Simulation summary

CoNiGeSi (P21)
functional: GGA-PBE
remark: doubtful: it includes the strain energy of another functional's geometry
formation energy from the elements: -0.31 eV atom⁻¹

Hf<sub>2</sub>Zr<sub>2</sub>C<sub>3</sub>N (No. 166), neutral interstitial O atom (O<sub>i</sub>), 32-atom supercell
functional: BLYP
N(E) within ~0.4 eV of E<sub>F</sub>: 0.185 states/eV per atom

Hf<sub>2</sub>TeSe<sub>3</sub> (No. 164)
functional: r2SCAN+rVV10
N(E) within ~0.4 eV of E<sub>F</sub>: 0.096 states/eV per atom

LaNi2P2 (I4/mmm)
functional: revPBE
N(E) within ~0.4 eV of E<sub>F</sub>: 0.467 states/eV per atom

alpha-cristobalite-like CO<sub>2</sub> (001) surface, 8.5 Å thin film
functional: r2SCAN+D3(BJ)
surface energy per unit area: -0.41 J m-2

AlIn (No. 123)
functional: DFT-LDA
remark: doubtful: it includes the strain energy of another functional's geometry
formation energy from the elements: 0.16 eV atom⁻¹

PbSnO<sub>2</sub> (No. 99), sheet, layer count 1
functional: HSE
calculated minimum vertical band gap: 3.352 eV

NbWO<sub>4</sub> (No. 65), neutral vacant W site (Va<sub>W</sub>), 24-atom supercell
functional: DFT-LDA
average nearest-neighbor outward relaxation at the defect site: 0.140 angstrom
maximum atomic displacement in the host lattice: 0.260 angstrom